With DFT (PBEsol), we obtain for AgZnCdAlS4 (#82) a volume of 21 Å³ per atom. With rVV10, we obtain for NbS2 (#160) a volume of 20 Å³ per atom.